Calculated properties

According to transition-state theory on HSE06-D3(BJ)//r²SCAN+rVV10, the reaction O-H* + MoO2Cl2 → O-MoO2Cl* + HCl at a full inhibitor layer of dichlorodimethylsilane (bound by SiMe2Cl2 + H* → SiC2H6Cl* + HCl; 2.8 per nm²) on amorphous SiO₂ with 4.1 OH per 100 Å² of surface (1.45 nm² cell, gas at 10 Pa) (remark: not checked against measurements; one patch of a glass that a learned potential made; the slab has a lower form; with estimated vibrations) has a log10 of the net turnover frequency in s⁻¹ at 250 °C, neglecting competing reactions of -4.6, a log10 of the net turnover frequency in s⁻¹ at 400 °C, neglecting competing reactions of -3.7 and a log10 of the net turnover frequency in s⁻¹ at 550 °C, neglecting competing reactions of -3.1.